[r2SCAN with semicore states] amorphous oxide with a metal composition of In:Ga:Zn = 4:1:1, In atom (bonded to 6 O at 2.09 to 2.32 Å), defect-free, melt-quenched sample 2 (remark: such values missed their lab check, which had only other elements; a learned potential made the glass; the sign means little, as η is near 1): C_Q (e²qQ/h) of ¹¹⁵In = 285 MHz
[r2SCAN with semicore states] a-InZnO (In:Zn = 5:1), In atom (bonded to 5 O at 2.06 to 2.16 Å), defect-free, melt-quenched sample 2 (remark: such values missed their lab check, which had only other elements; a learned potential made the glass): C_Q (e²qQ/h) of ¹¹⁵In = -60 MHz
[HSE06 on r2SCAN geometries] a-InGaZnO4, In atom (bonded to 5 O; 2.52 Å from the defect) at an O vacancy holding one H (charge +1; as H on metal; the missing O was bonded to 3 In and 1 Zn; nearest metals Zn at 2.1 Å, In at 2.1 Å, In at 2.6 Å, In at 2.8 Å and Ga at 3.0 Å) (remark: such values missed their lab check, which had only other elements; a learned potential made the glass; the structure isn't a minimum in HSE06): C_Q (e²qQ/h) of ¹¹⁵In = -335 MHz
[LAK on r2SCAN geometries] amorphous oxide with a metal composition of In:Ga:Zn = 2:2:1, In atom (bonded to 6 O; 3.89 Å from the defect) at interstitial H (charge -1; as H on metal; nearest metals In at 1.8 Å, In at 1.9 Å, Ga at 2.7 Å, Ga at 3.2 Å and In at 3.4 Å) (remark: such values missed their lab check, which had only other elements; a learned potential made the glass; usually not the lowest form at this charge; the sign means little, as η is near 1): C_Q (e²qQ/h) of ¹¹⁵In = 151 MHz
[r2SCAN with semicore states] amorphous In-Ga oxide (In:Ga = 3:1), In atom (bonded to 5 O at 2.03 to 2.24 Å), defect-free, quenched sample 2 (remark: such values missed their lab check, which had only other elements; a learned potential made the glass): C_Q (e²qQ/h) of ¹¹⁵In = 499 MHz
[LAK on r2SCAN geometries] amorphous oxide with a metal composition of In:Ga:Zn = 2:1:3, In atom (bonded to 6 O; 3.00 Å from the defect) at an O vacancy holding two H (charge +2; as one H on metal and a hydroxyl; the missing O was bonded to 1 In and 2 Zn; nearest metals Zn at 1.9 Å, In at 2.2 Å, Zn at 2.4 Å, In at 3.1 Å and Zn at 3.6 Å) (remark: such values missed their lab check, which had only other elements; a learned potential made the glass): C_Q (e²qQ/h) of ¹¹⁵In = -99 MHz
[HSE06 on r2SCAN geometries] amorphous oxide with a metal composition of In:Ga:Zn = 3:1:2, In atom (bonded to 5 O; 3.78 Å from the defect) at an O vacancy (charge 0; the missing O was bonded to 1 In and 3 Zn; nearest metals In at 1.7 Å, Zn at 2.0 Å, Zn at 2.3 Å, Zn at 2.5 Å and Zn at 3.4 Å) (remark: such values missed their lab check, which had only other elements; a learned potential made the glass; it may ionize in a larger cell): C_Q (e²qQ/h) of ¹¹⁵In = 173 MHz
[DFT-r2SCAN] a-InZnO (In:Zn = 2:1), In atom (bonded to 6 O; 3.16 Å from the defect) at interstitial H (charge +1; as a hydroxyl; nearest metals In at 2.6 Å, Zn at 2.6 Å, In at 2.7 Å, In at 3.1 Å and In at 3.2 Å) (remark: such values missed their lab check, which had only other elements; a learned potential made the glass; includes a lasting rearrangement of the glass; the sign means little, as η is near 1): C_Q (e²qQ/h) of ¹¹⁵In = -286 MHz, electric field gradient asymmetry parameter = 0.96
[DFT-r2SCAN] amorphous oxide with a metal composition of In:Ga:Zn = 5:1:6, In atom (bonded to 6 O; 2.73 Å from the defect) at interstitial H (charge +1; as a hydroxyl; nearest metals Zn at 2.6 Å, In at 2.7 Å, In at 2.7 Å, In at 2.9 Å and Zn at 2.9 Å) (remark: such values missed their lab check, which had only other elements; a learned potential made the glass): C_Q (e²qQ/h) of ¹¹⁵In = -189 MHz, electric field gradient asymmetry parameter = 0.72
[LAK on r2SCAN geometries] a-In2O3, In atom (bonded to 5 O; 3.17 Å from the defect) at interstitial H (charge -1; as a hydroxyl; nearest metals In at 2.5 Å, In at 2.5 Å, In at 2.6 Å, In at 2.8 Å and In at 2.8 Å) (remark: such values missed their lab check, which had only other elements; a learned potential made the glass; it may ionize in a larger cell; metals trap two of the electrons, and in HSE06 such forms are almost never as stable as charge +1; includes a lasting rearrangement of the glass): C_Q (e²qQ/h) of ¹¹⁵In = 152 MHz
[DFT-r2SCAN] amorphous In-Ga-Zn oxide (In:Ga:Zn = 2:1:1), In atom (bonded to 6 O; 2.22 Å from the defect) at an O vacancy (charge +2; the missing O was bonded to 4 In; nearest metals In at 2.1 Å, In at 2.2 Å, In at 2.6 Å, In at 2.9 Å and In at 3.5 Å) (remark: such values missed their lab check, which had only other elements; a learned potential made the glass): C_Q (e²qQ/h) of ¹¹⁵In = 237 MHz, electric field gradient asymmetry parameter = 0.85
[HSE06 on r2SCAN geometries] amorphous In-Ga-Zn oxide (In:Ga:Zn = 10:1:1), In atom (bonded to 6 O at 2.08 to 2.32 Å), defect-free, quenched sample 2 (remark: such values missed their lab check, which had only other elements; a learned potential made the glass): C_Q (e²qQ/h) of ¹¹⁵In = 263 MHz
[LAK on r2SCAN geometries] amorphous oxide with a metal composition of In:Ga:Zn = 3:2:1, In atom (bonded to 5 O; 3.95 Å from the defect) at interstitial H (charge -1; as a hydroxyl; nearest metals Zn at 2.6 Å, Ga at 2.6 Å, In at 2.8 Å, Ga at 2.9 Å and Zn at 3.3 Å) (remark: such values missed their lab check, which had only other elements; a learned potential made the glass; metals trap two of the electrons, and in HSE06 such forms are almost never as stable as charge +1; includes a lasting rearrangement of the glass): C_Q (e²qQ/h) of ¹¹⁵In = 214 MHz
[LAK on r2SCAN geometries] amorphous In-Ga oxide (In:Ga = 2:1), In atom (bonded to 6 O at 2.10 to 2.45 Å), defect-free, quenched sample 2 (remark: such values missed their lab check, which had only other elements; a learned potential made the glass): C_Q (e²qQ/h) of ¹¹⁵In = -168 MHz
[HSE06 on r2SCAN geometries] amorphous oxide with a metal composition of In:Ga:Zn = 2:3:1, In atom (bonded to 5 O at 2.08 to 2.20 Å), defect-free, melt-quenched sample 1 (remark: such values missed their lab check, which had only other elements; a learned potential made the glass): C_Q (e²qQ/h) of ¹¹⁵In = 162 MHz
[DFT-r2SCAN] amorphous In-Ga-Zn oxide (In:Ga:Zn = 1:1:2), In atom (bonded to 5 O; to 6 O without the defect; 2.34 Å from the defect) at an O vacancy (charge 0; the missing O was bonded to 2 In and 2 Zn; nearest metals Zn at 1.7 Å, In at 1.7 Å, In at 2.3 Å, Zn at 3.0 Å and Ga at 3.5 Å) (remark: such values missed their lab check, which had only other elements; a learned potential made the glass; the structure isn't a minimum in HSE06): C_Q (e²qQ/h) of ¹¹⁵In = -233 MHz, electric field gradient asymmetry parameter = 0.64